Relaxed structures from a DFT study of interstitial Zn near the interface of amorphous Al2O3 on amorphous InGa3Zn2O8

They can include metastable forms and reference structures, such as a clean host or a free molecule. Learned potentials proposed many of the starting structures, and made any amorphous part.

A periodic cell (Al52Ga30In10O158Zn21, charge +2), relaxed in r2SCAN:
271
Lattice="11 0 0 0 11 0 0 0 25.3497" pbc="T T T"
O 7.858 9.366 0.18
O 0.252 9.861 0.311
Ga 8.179 3.692 0.351
In 2.487 3.847 0.53
Zn 3.574 0.581 0.684
O 5.568 7.232 0.722
Zn 7.529 0.273 0.751
Ga 5.496 5.288 0.926
Ga 3.446 7.406 0.982
Ga 9.55 9.055 0.974
O 3.631 5.491 1.099
O 5.91 3.147 1.204
O 9.02 5.379 1.174
O 1.498 7.718 1.157
O 3.04 2.204 1.698
O 8.961 2.736 1.709
In 0.234 6.141 1.658
O 3.283 9.958 1.666
Zn 10.892 2.739 1.827
O 0.351 0.86 1.856
Zn 1.401 9.779 1.95
O 6.242 0.288 2.2
O 8.953 10.494 2.158
O 9.871 7.731 2.339
O 0.937 4.273 2.371
Ga 6.03 2.036 2.638
O 5.983 5.492 2.763
Zn 8.287 6.346 2.791
O 3.902 7.745 2.801
O 7.254 7.956 3.082
Ga 10.224 0.281 3.278
Zn 8.703 3.57 3.405
Ga 5.613 7.262 3.371
Ga 3.827 9.733 3.418
Ga 2.859 1.927 3.49
In 7.262 9.968 3.522
O 0.357 9.75 3.647
O 0.899 6.592 3.766
O 4.66 2.486 3.882
Zn 4.822 4.527 3.931
O 7.261 2.364 3.981
Ga 10.682 8.017 4.013
O 2.837 0.22 4.051
Ga 1.347 4.645 4.16
O 10.003 1.861 4.304
O 8.709 5.198 4.316
Zn 2.772 7.051 4.353
O 5.389 9.655 4.375
O 1.812 2.827 4.659
O 3.127 5.155 4.667
O 8.743 10.639 4.894
O 2.921 8.824 5.047
O 5.147 7.157 5.184
Zn 1.618 10.295 5.167
Ga 8.306 1.46 5.268
Ga 5.526 2.384 5.586
O 5.927 4.206 5.621
O 10.018 7.911 5.668
O 0.55 4.629 5.858
Zn 10.68 2.859 5.966
Ga 4.593 8.793 6
O 6.652 1.024 6.103
In 7.809 4.965 6.262
Zn 4.804 5.789 6.431
O 8.739 2.811 6.533
In 2.451 3.765 6.633
Zn 10.776 6.262 6.668
In 9.155 9.538 6.732
O 0.523 10.242 6.686
O 4.088 2.39 6.756
O 4.53 10.401 6.982
O 7.115 9.12 7.184
O 1.405 7.015 7.41
O 0.955 2.392 7.488
O 9.23 5.636 7.521
Ga 6.301 10.742 7.457
O 6.326 5.974 7.649
Zn 1.472 0.502 7.831
O 3.646 5.048 7.765
O 4.222 8.017 7.816
Ga 0.874 8.682 7.768
O 8.885 0.213 8.12
Ga 4.468 1.899 8.482
In 8.062 2.192 8.536
O 10.143 8.738 8.455
O 6.155 1.166 8.7
Zn 2.912 6.668 8.72
Ga 3.86 9.773 8.689
In 6.205 7.794 8.773
O 3.177 0.714 8.91
O 2.012 9.557 8.863
Ga 5.488 4.807 8.981
O 7.159 3.984 9.105
Ga 0.396 2.72 9.268
Zn 8.8 5.113 9.317
O 5.556 9.731 9.549
O 9.676 3.204 9.563
O 4.531 3.284 9.68
O 0.273 0.857 9.752
O 1.642 3.964 9.806
Ga 9.598 10.948 9.845
Ga 9.526 7.889 9.946
O 4.883 6.287 9.965
O 7.803 7.292 9.976
Zn 1.95 0.059 10.4
O 10.092 6.219 10.399
Zn 6.319 0.244 10.582
O 8.217 1.021 10.589
O 2.122 6.945 10.595
Ga 3.104 3.36 10.825
O 9.807 9.471 10.989
In 0.787 5.404 11.199
O 3.071 9.792 11.268
O 2.462 1.766 11.495
In 9.169 2.624 11.698
Zn 7.856 6.325 11.753
Ga 4.455 6.379 11.767
Ga 2.217 8.31 11.87
O 5.327 1.046 12.042
O 3.53 4.697 12.035
O 0.027 3.55 12.059
O 8.2 4.475 12.132
O 6.093 6.931 12.406
Zn 3.703 0.165 12.512
O 10.295 1.079 12.816
Ga 1.071 1.577 12.759
Ga 9.871 9.131 12.853
O 3.501 7.489 12.962
O 8.522 7.854 12.975
O 0.657 8.37 12.974
O 0.694 5.683 13.293
O 1.979 0.063 13.438
Ga 6.185 1.898 13.39
Ga 6.757 8.27 13.529
O 8.031 2.143 13.62
O 5.981 3.707 13.665
Al 0.177 4.1 13.838
Al 7.83 4.113 13.824
Zn 4.094 4.154 13.765
O 6.573 10.063 13.758
O 1.385 2.807 14.028
Al 0.743 7.112 14.265
O 9.714 10.058 14.436
Ga 9.459 0.976 14.579
O 9.549 4.063 14.572
O 7.51 5.629 14.789
Al 3.766 7.536 14.794
O 4.21 5.737 15.004
O 5.521 1.391 15.101
O 5.781 7.641 15.079
O 3.417 9.344 15.064
Al 2.047 10.512 15.083
O 2.12 6.869 15.283
O 10.371 7.332 15.317
Al 6.492 10.878 15.29
O 3.312 3.473 15.513
Al 5.884 5.813 15.605
Al 8.812 6.535 15.677
Al 1.528 2.552 15.797
O 0.837 4.344 15.832
O 8.079 0.422 15.894
O 10.581 1.95 15.906
Al 2.545 5.179 15.853
Al 9.982 9.041 15.939
O 2.344 0.984 16.01
O 0.732 9.696 15.988
Al 4.827 2.739 16.145
O 8.292 8.241 16.063
Al 9.886 3.642 16.355
O 5.861 4.158 16.47
O 5.787 9.845 16.513
Al 6.621 8.235 16.702
Al 4.116 9.399 16.706
O 8.182 2.949 16.931
O 9.074 5.262 16.924
O 4.117 7.69 17.018
O 6.728 6.395 17.174
Al 7.387 4.492 17.336
Al 8.039 1.289 17.437
O 2.628 5.338 17.608
O 2.995 10.252 17.644
O 4.386 2.011 17.652
O 1.639 2.625 17.733
Al 1.243 9.686 17.703
Al 2.774 1.084 17.875
O 10.251 9.187 18.03
Al 2.934 7.016 18.129
O 10.433 3.562 18.19
O 1.482 8.024 18.192
O 6.602 0.709 18.302
O 9.44 0.889 18.438
Al 0.01 1.855 18.437
Al 1.274 4.374 18.378
O 6.912 8.572 18.431
O 0.993 0.263 18.513
O 0.239 5.812 18.684
Al 9.557 5.136 18.927
Al 7.33 6.882 18.908
Al 10.828 7.544 18.877
O 7.623 4.827 19.075
O 9.083 6.943 19.067
Al 5.212 1.645 19.198
Al 6.437 10.123 19.255
Al 9.534 10.322 19.284
O 3.46 1.025 19.662
O 4.814 9.404 19.655
O 3.526 6.82 19.768
O 1.932 4.239 20.116
O 6.065 6.484 20.106
O 8.007 10.156 20.137
O 0.537 1.945 20.161
O 6.053 2.973 20.159
Al 1.093 0.225 20.393
Al 6.287 4.75 20.531
O 5.766 0.523 20.613
O 0.227 7.729 20.613
Al 4.97 7.863 20.618
O 2.213 9.822 20.589
Al 3.89 10.572 20.647
O 9.867 4.843 20.699
O 10.53 10.423 20.703
Al 2.977 5.52 20.816
Al 1.278 3.032 21.267
O 4.424 4.669 21.432
Al 10.996 6.117 21.386
Al 6.604 1.866 21.508
Al 1.8 8.254 21.503
O 6.297 8.61 21.648
Al 7.588 9.696 21.777
O 1.742 6.264 21.859
O 3.636 8.169 21.882
O 8.34 2.296 22.024
O 7.368 4.842 22.035
Al 9.081 4.019 22.105
O 1.085 0.511 22.211
O 2.677 2.566 22.345
O 0.087 3.601 22.44
Al 10.725 10.315 22.512
O 3.968 10.994 22.475
O 9.113 9.313 22.599
Al 4.167 3.471 22.704
O 7.099 0.141 22.842
O 9.926 6.324 22.786
O 5.666 2.52 22.879
Al 2.533 0.881 23.047
O 0.843 8.91 23.021
Al 6.707 5.755 23.415
Al 9.264 7.808 23.397
Al 8.469 1.242 23.474
O 5.142 6.412 23.457
Al 4.275 7.895 23.468
Al 5.394 10.798 23.53
O 10.034 0.502 23.896
O 7.708 7.138 24.027
O 9.259 3.957 24.082
Al 0.052 3.735 24.151
O 5.409 9.15 24.151
O 4.064 3.492 24.487
O 2.921 8.004 24.597
O 2.124 0.504 24.691
Al 5.683 2.572 24.782
Zn 9.693 5.852 24.765
Al 1.105 8.416 24.766
O 5.148 0.849 24.917
O 7.589 1.9 24.88
O 6.687 4.64 24.866
O 10.237 7.786 24.924
Al 6.618 8.206 25.042
O 0.746 5.097 25.062
O 0.563 2.5 25.233
Al 0.434 0.673 25.296

A periodic cell (Al52Ga30In10O158Zn21, charge +2), relaxed in r2SCAN:
271
Lattice="11 0 0 0 11 0 0 0 25.3497" pbc="T T T"
O 7.794 9.262 0.091
O 0.174 9.79 0.237
Ga 8.02 3.566 0.447
Zn 7.121 0.08 0.535
In 2.614 3.926 0.543
Zn 3.57 0.628 0.649
O 5.625 7.363 0.799
Ga 9.479 9.003 0.923
Ga 5.77 5.427 1.027
O 3.815 5.535 1.044
Ga 3.585 7.45 0.96
O 1.599 7.799 1.144
O 6.078 3.152 1.221
O 7.869 5.389 1.234
In 0.477 6.184 1.632
O 3.292 10.016 1.648
O 3.035 2.24 1.704
O 9.16 2.981 1.746
O 0.331 0.782 1.802
Zn 0.051 2.7 1.782
Zn 1.394 9.838 1.886
O 6.205 0.276 2.219
O 9.841 7.52 2.237
O 8.925 10.364 2.161
O 0.967 4.289 2.417
Ga 6.076 2.029 2.662
O 3.869 7.791 2.83
O 5.878 5.582 2.938
Zn 8.129 6.25 3.008
Ga 10.183 0.227 3.224
O 7.273 7.939 3.311
Ga 3.784 9.75 3.412
Ga 2.864 1.935 3.5
Zn 8.808 3.548 3.495
Ga 5.565 7.363 3.499
In 7.242 9.971 3.524
O 0.309 9.678 3.577
O 0.924 6.599 3.772
O 4.677 2.473 3.889
Ga 10.616 7.953 3.943
O 2.766 0.223 4.03
O 7.317 2.35 3.973
Zn 4.765 4.516 3.989
Ga 1.329 4.649 4.204
O 10.025 1.793 4.297
Zn 2.771 7.069 4.422
O 5.346 9.634 4.376
O 8.755 5.152 4.452
O 1.815 2.823 4.679
O 3.094 5.153 4.752
O 8.717 10.618 4.905
O 2.859 8.861 5.087
Zn 1.514 10.282 5.108
Ga 8.315 1.43 5.277
O 5.007 7.194 5.271
Ga 5.506 2.37 5.618
O 9.992 7.882 5.62
O 5.924 4.18 5.672
Zn 10.718 2.791 5.948
O 0.528 4.602 5.891
O 6.643 1.014 6.101
Ga 4.503 8.834 6.055
In 7.804 4.909 6.368
O 8.774 2.765 6.544
Zn 4.8 5.766 6.457
Zn 10.748 6.26 6.645
In 2.443 3.771 6.667
In 9.141 9.502 6.715
O 0.467 10.241 6.661
O 4.068 2.38 6.782
O 4.518 10.423 7.034
O 7.105 9.112 7.205
O 1.403 7.01 7.371
O 0.969 2.356 7.497
Ga 6.303 10.736 7.462
O 9.237 5.655 7.573
O 6.312 5.999 7.663
Ga 0.869 8.678 7.724
Zn 1.495 0.468 7.81
O 3.647 5.04 7.809
O 4.181 8.05 7.891
O 8.877 0.179 8.133
O 10.141 8.692 8.424
Ga 4.479 1.892 8.504
In 8.077 2.159 8.537
O 6.164 1.156 8.706
Zn 2.892 6.677 8.711
In 6.193 7.805 8.793
O 1.974 9.611 8.811
Ga 3.85 9.79 8.766
O 3.185 0.723 8.956
O 7.166 3.977 9
Ga 5.483 4.808 8.982
Ga 0.398 2.704 9.265
Zn 8.814 5.085 9.349
O 9.677 3.195 9.567
O 5.56 9.728 9.597
O 4.558 3.278 9.704
O 0.25 0.864 9.784
O 1.645 3.954 9.796
Ga 9.526 7.872 9.922
Ga 9.593 10.933 9.851
O 4.907 6.279 9.988
O 7.796 7.311 9.993
Zn 1.913 0.068 10.401
O 10.067 6.211 10.448
Zn 6.339 0.234 10.594
O 8.222 1.013 10.601
O 2.09 6.957 10.564
Ga 3.11 3.36 10.82
O 9.823 9.451 10.976
In 0.792 5.4 11.188
O 3.064 9.787 11.217
O 2.472 1.768 11.497
In 9.186 2.613 11.697
Zn 7.887 6.327 11.749
Ga 4.488 6.366 11.78
Ga 2.221 8.304 11.847
O 5.332 1.046 12.037
O 3.524 4.702 12.033
O 0.042 3.548 12.051
O 8.195 4.46 12.106
O 6.119 6.913 12.428
Zn 3.704 0.166 12.472
O 10.309 1.075 12.809
Ga 1.083 1.573 12.755
Ga 9.888 9.121 12.839
O 3.515 7.498 12.94
O 8.544 7.843 12.99
O 0.675 8.371 12.968
O 0.714 5.684 13.284
O 1.994 0.052 13.421
Ga 6.192 1.9 13.38
Ga 6.778 8.272 13.522
O 8.039 2.141 13.614
O 5.987 3.709 13.653
O 6.591 10.064 13.745
Al 0.2 4.099 13.824
Zn 4.096 4.144 13.754
Al 7.839 4.109 13.805
O 1.41 2.806 14.016
Al 0.759 7.112 14.256
O 9.729 10.055 14.418
O 9.566 4.062 14.544
Ga 9.472 0.97 14.566
O 7.524 5.621 14.78
Al 3.776 7.54 14.773
O 4.22 5.74 14.984
O 5.537 1.396 15.095
O 5.79 7.647 15.069
O 3.425 9.339 15.062
Al 2.063 10.515 15.072
O 2.135 6.87 15.277
O 10.391 7.34 15.312
Al 6.505 10.882 15.276
O 3.326 3.475 15.507
Al 5.894 5.821 15.585
Al 8.826 6.544 15.65
Al 1.544 2.55 15.786
O 0.852 4.34 15.814
Al 2.559 5.178 15.841
O 8.095 0.415 15.883
O 10.6 1.944 15.875
Al 9.995 9.05 15.926
O 2.363 0.985 16.003
O 8.303 8.247 16.045
O 0.744 9.713 15.982
Al 4.844 2.744 16.134
Al 9.912 3.634 16.319
O 5.872 4.168 16.452
O 5.792 9.853 16.495
Al 6.629 8.248 16.683
Al 4.125 9.399 16.704
O 8.201 2.949 16.894
O 9.103 5.263 16.892
O 4.142 7.692 17.026
O 6.755 6.404 17.152
Al 7.413 4.496 17.283
Al 8.053 1.292 17.418
O 4.407 2.024 17.644
O 2.645 5.329 17.598
O 3.007 10.261 17.641
O 1.658 2.62 17.739
Al 1.26 9.701 17.696
Al 2.797 1.092 17.874
O 10.254 9.189 18.003
O 10.459 3.557 18.143
Al 2.949 7.007 18.119
O 1.502 8.029 18.162
O 6.621 0.718 18.294
O 9.447 0.889 18.428
Al 0.019 1.857 18.45
Al 1.299 4.366 18.378
O 6.921 8.592 18.415
O 0.996 0.267 18.528
O 0.269 5.819 18.662
Al 10.839 7.554 18.821
Al 9.585 5.117 18.86
Al 7.353 6.91 18.867
O 7.662 4.809 19.024
O 9.103 6.929 19.031
Al 5.229 1.65 19.192
Al 6.449 10.143 19.273
Al 9.528 10.313 19.266
O 3.492 1.029 19.645
O 4.82 9.42 19.648
O 3.55 6.787 19.755
O 6.047 3.008 20.147
O 1.905 4.25 20.146
O 6.085 6.473 20.053
O 8.018 10.136 20.142
O 0.503 1.945 20.19
Al 1.054 0.219 20.413
Al 6.417 4.755 20.434
O 5.811 0.549 20.606
O 9.952 4.741 20.584
O 0.23 7.741 20.553
Al 4.984 7.858 20.576
O 2.196 9.823 20.572
Al 3.863 10.572 20.63
O 10.503 10.393 20.697
Al 2.99 5.516 20.844
Al 0.033 6.086 21.226
Al 1.156 3.081 21.31
Al 6.665 1.907 21.485
Al 1.783 8.236 21.468
O 4.394 4.725 21.594
O 6.306 8.595 21.615
O 1.734 6.295 21.819
O 3.631 8.175 21.825
Al 7.624 9.649 21.788
O 7.387 4.897 21.959
O 8.35 2.423 22.09
O 1.043 0.433 22.226
Al 9.169 4.252 22.153
O 2.584 2.54 22.302
O 3.93 0.027 22.456
Al 10.683 10.235 22.508
O 0.007 3.645 22.552
O 9.898 6.135 22.584
O 9.127 9.157 22.593
Al 4.104 3.37 22.67
O 7.17 0.15 22.804
O 5.598 2.385 22.831
Al 2.469 0.88 23.044
O 0.803 8.818 23.006
Al 6.639 5.696 23.344
Al 9.39 7.604 23.31
Al 4.265 8.108 23.418
Al 5.418 10.969 23.445
Al 8.505 1.276 23.454
O 5.35 6.786 23.612
O 10.006 0.426 23.844
O 7.796 6.99 23.994
O 5.412 9.324 24.097
Al 10.978 3.888 24.282
O 9.215 4.228 24.336
O 3.982 3.333 24.444
O 6.424 4.474 24.63
O 2.954 8.065 24.572
O 2.089 0.491 24.694
Al 5.691 2.679 24.742
Al 6.532 8.108 24.813
Al 1.137 8.392 24.756
O 7.633 1.881 24.878
O 10.236 7.574 24.923
O 5.247 0.884 24.963
Al 0.358 0.652 25.227
O 0.423 2.471 25.17
O 0.935 5.09 25.165
Zn 9.055 6.019 25.259

A periodic cell (Al52Ga30In10O158Zn21, charge +2), relaxed in HSE06:
271
Lattice="11 0 0 0 11 0 0 0 25.3497" pbc="T T T"
Ga 8.319 3.885 0.126
O 0.264 9.921 0.203
In 2.504 3.89 0.388
O 7.863 8.83 0.459
Zn 3.59 0.724 0.665
Ga 9.618 9.144 0.825
Ga 5.506 5.159 0.993
O 6.049 7.013 0.991
Zn 7.999 1.062 1.127
O 3.664 5.507 1.081
Ga 3.181 7.301 1.05
O 5.732 3.211 1.193
O 1.389 7.742 1.224
O 8.821 5.374 1.316
In 10.914 6.165 1.273
O 8.878 2.837 1.588
Zn 7.974 7.1 1.63
O 2.939 2.336 1.689
O 3.264 10.136 1.704
O 0.302 0.947 1.752
Zn 10.847 2.845 1.778
Zn 1.391 9.966 1.843
O 8.983 10.592 2.053
O 6.402 0.521 2.162
O 9.844 7.835 2.26
O 0.603 4.485 2.426
Ga 5.965 2.196 2.678
O 3.921 7.791 2.701
O 5.92 5.362 2.885
Zn 8.287 4.223 3.069
Ga 10.242 0.342 3.229
Ga 5.588 7.176 3.228
O 7.272 7.959 3.347
Ga 3.798 9.866 3.417
In 7.226 10.067 3.382
Ga 2.767 2.026 3.463
O 0.374 9.843 3.589
O 4.587 2.515 3.914
O 7.302 2.668 3.856
O 0.92 6.729 3.932
Ga 10.75 8.105 3.86
O 2.796 0.344 4.089
Zn 4.712 4.549 4.07
Ga 1.204 4.808 4.142
O 10.053 1.838 4.289
Zn 2.786 7.13 4.313
O 5.385 9.777 4.304
O 1.745 2.966 4.608
O 3.037 5.231 4.734
O 8.479 5.248 4.677
Zn 8.259 7.072 4.74
O 8.637 10.747 4.811
O 2.942 8.92 4.975
Ga 8.275 1.641 5.07
O 5.138 7.214 5.099
Zn 1.595 10.35 5.146
O 9.758 8.049 5.425
Ga 5.346 2.392 5.643
O 5.769 4.179 5.779
Zn 10.691 2.836 5.894
O 0.485 4.647 5.886
Ga 4.604 8.847 5.917
O 6.61 1.125 5.954
Zn 4.73 5.924 6.431
O 8.748 2.755 6.542
In 2.397 3.829 6.59
In 7.672 4.723 6.576
In 9.169 9.712 6.679
O 0.479 10.236 6.656
O 3.932 2.358 6.803
Zn 10.751 6.196 6.793
O 4.521 10.433 6.925
O 7.128 9.21 7.131
Ga 6.287 10.825 7.268
O 1.353 7.048 7.402
O 0.936 2.41 7.494
O 9.133 5.759 7.569
O 6.237 6.078 7.654
O 4.196 8.056 7.75
Zn 1.436 0.52 7.85
O 3.605 5.08 7.768
Ga 0.837 8.709 7.782
O 8.952 0.229 8.165
O 10.083 8.692 8.361
Ga 4.452 1.91 8.506
In 8.076 2.139 8.539
O 6.147 1.143 8.62
Ga 3.857 9.801 8.63
Zn 2.877 6.702 8.739
O 7.111 3.988 8.759
In 6.178 7.856 8.777
O 1.997 9.606 8.814
O 3.195 0.7 8.929
Ga 5.382 4.853 8.91
Ga 0.376 2.738 9.268
Zn 8.815 5.103 9.344
O 9.643 3.217 9.569
O 5.482 9.705 9.582
O 4.527 3.303 9.684
O 0.278 0.882 9.764
O 1.614 3.969 9.849
Ga 9.481 7.898 9.889
Ga 9.613 10.973 9.902
O 4.841 6.308 9.969
O 7.762 7.319 9.974
Zn 1.976 0.086 10.415
O 10.046 6.247 10.436
Zn 6.29 0.217 10.553
O 8.203 1.038 10.586
O 2.043 6.949 10.589
Ga 3.091 3.369 10.848
O 9.82 9.454 10.965
In 0.735 5.411 11.228
O 3.014 9.772 11.298
O 2.466 1.768 11.518
In 9.183 2.606 11.737
Zn 7.877 6.34 11.772
Ga 4.483 6.364 11.787
Ga 2.205 8.275 11.893
O 3.574 4.684 12.048
O 5.34 1.004 12.052
O 0.003 3.563 12.077
O 8.176 4.451 12.112
O 6.106 6.927 12.42
Zn 3.726 0.095 12.545
O 10.323 1.053 12.8
Ga 1.102 1.533 12.803
Ga 9.887 9.097 12.846
O 3.507 7.465 12.964
O 8.519 7.863 12.966
O 0.651 8.329 12.995
O 0.692 5.656 13.314
Ga 6.21 1.851 13.4
O 2.005 0.042 13.489
O 8.055 2.102 13.611
Ga 6.766 8.261 13.554
O 6.013 3.66 13.67
Zn 4.14 4.135 13.779
Al 7.836 4.1 13.823
O 6.58 10.052 13.784
Al 0.179 4.072 13.861
O 1.393 2.791 14.04
Al 0.74 7.076 14.293
O 9.74 10.03 14.426
Ga 9.471 0.942 14.578
O 9.548 4.029 14.581
O 7.523 5.615 14.79
Al 3.774 7.507 14.811
O 4.237 5.716 15.01
O 5.548 1.37 15.111
O 5.8 7.628 15.092
O 3.417 9.309 15.076
Al 2.05 10.477 15.134
O 2.133 6.826 15.282
O 10.363 7.295 15.332
Al 6.511 10.857 15.321
O 3.338 3.443 15.513
Al 5.907 5.807 15.626
Al 8.801 6.507 15.73
Al 1.53 2.52 15.816
O 8.105 0.383 15.91
O 10.581 1.914 15.864
O 0.865 4.304 15.859
Al 2.573 5.144 15.857
Al 9.992 9.009 15.934
O 2.342 0.956 16.038
O 0.724 9.665 16.027
O 8.309 8.233 16.079
Al 4.848 2.713 16.159
Al 9.88 3.574 16.368
O 5.878 4.142 16.477
O 5.787 9.822 16.523
Al 6.639 8.233 16.729
Al 4.122 9.366 16.715
O 9.072 5.196 16.928
O 8.185 2.888 16.956
O 4.133 7.658 17.011
O 6.769 6.393 17.169
Al 7.401 4.437 17.349
Al 8.082 1.228 17.469
O 4.411 1.954 17.647
O 2.672 5.312 17.603
O 2.983 10.203 17.643
O 1.655 2.578 17.762
Al 1.224 9.638 17.755
Al 2.788 1.032 17.9
Al 2.961 6.988 18.138
O 10.29 9.136 18.102
O 10.442 3.485 18.18
O 1.504 7.974 18.217
O 6.651 0.652 18.334
Al 1.308 4.343 18.342
O 9.471 0.825 18.489
Al 0.038 1.814 18.528
O 6.955 8.568 18.453
O 1.016 0.222 18.58
O 0.247 5.743 18.612
Al 9.581 5.074 18.922
Al 7.367 6.867 18.909
Al 10.863 7.46 18.929
O 7.611 4.803 19.073
O 9.111 6.878 19.063
Al 5.234 1.588 19.195
Al 9.555 10.253 19.348
Al 6.499 10.105 19.354
O 3.515 0.957 19.658
O 4.875 9.385 19.715
O 3.574 6.824 19.769
O 6.004 2.981 20.115
O 2.018 4.253 20.074
O 6.088 6.489 20.092
O 0.593 1.904 20.24
O 8.054 10.061 20.245
Al 1.104 0.157 20.47
Al 6.273 4.749 20.482
O 5.833 0.526 20.629
O 9.905 4.687 20.642
O 0.297 7.534 20.648
O 2.247 9.764 20.625
Al 5.022 7.856 20.664
Al 3.916 10.527 20.685
Al 3.045 5.531 20.819
O 10.552 10.335 20.766
Al 1.412 3.039 21.238
Al 6.644 1.91 21.451
O 4.487 4.729 21.498
Al 0.155 5.846 21.452
Al 1.827 8.157 21.519
O 6.323 8.558 21.748
O 1.879 6.256 21.907
O 3.689 8.117 21.924
Al 7.685 9.568 21.911
O 8.325 2.358 21.977
O 7.28 4.885 21.998
Al 8.994 4.258 22.121
O 2.797 2.435 22.227
O 1.105 0.409 22.28
O 0.522 3.959 22.407
O 4.031 10.91 22.513
Al 4.204 3.407 22.641
Al 10.728 10.188 22.573
O 9.917 6.043 22.688
O 9.195 9.08 22.734
O 5.7 2.496 22.83
O 7.196 0.066 22.912
Al 2.587 0.82 23.038
O 0.906 8.83 23.024
Al 8.477 1.319 23.429
Al 6.665 5.735 23.415
Al 9.383 7.465 23.483
Al 4.259 8.042 23.544
Al 5.486 10.841 23.595
O 5.283 6.679 23.839
O 10.008 0.508 23.873
O 9.332 3.892 23.927
O 7.76 6.998 23.957
Al 0.09 4.009 24.068
O 5.426 9.212 24.289
O 4.081 3.559 24.394
O 2.131 0.631 24.697
Al 5.738 2.649 24.733
O 2.915 8.035 24.69
O 7.591 2.018 24.813
O 6.646 4.542 24.782
Al 1.088 8.384 24.766
O 5.112 0.966 24.88
Al 6.569 7.98 24.898
O 10.368 7.654 24.953
O 0.49 2.645 25.133
O 0.956 5.176 25.059
Al 0.412 0.814 25.176
